First-principles data

| compound | symmetry | case | method | result |
|---|---|---|---|---|
| Tl2PBi | I-42d | +1.5% shear strain between [001] and [110] | DFT-HSE06 | mean density of states in a window of roughly ±0.2 eV centred on EF 0.043 states/eV per atom |
| ordered Hf₃Sn₀.₅Si₀.₅ | Pm-3 | on the lattice of Hf6WSi | DFT (LDA) | mean density of states in a window of roughly ±0.2 eV centred on EF 1.107 states/eV per atom |
| Y3MnAl3Sn2 | P-62m | - | MS2 | mean density of states in a window of roughly ±0.2 eV centred on EF 0.560 states/eV per atom; DOS spin polarization near EF -28.86 %; highest spin magnetic moment among all atomic sites 2.730 Bohr magnetons |
| NbWCu₂Rh₂ | Imm2 | - | r2SCAN+SOC | mean density of states in a window of roughly ±0.2 eV centred on EF 0.960 states/eV per atom |